Computed values

missing oxygen atom in a low-density amorphous InGaZnO₄ network of 5.24 g/cm³, averaged over all O with 2 In and 1 Ga nearest neighbours by r2SCAN (remark: a learned potential made the glass; not checked against measurements) -> energy relative to the average O site (charge +2) 0.13 eV
oxygen vacancy in amorphous In–Ga–Zn–O (In:Ga:Zn = 1:1:2), averaged over all O with 2 In and 2 Zn nearest neighbours by r2SCAN (remark: a learned potential made the glass; not checked against measurements) -> energy relative to the average O site (charge +2) -0.14 eV
interstitial H in amorphous In-Ga-Zn-O with an In:Ga:Zn atomic ratio of 1:2:1, averaged over all O with 3 Ga and 1 Zn nearest neighbours by r2SCAN (remark: a learned potential made the glass; not checked against measurements) -> energy relative to the average O site (charge +1) 0.05 eV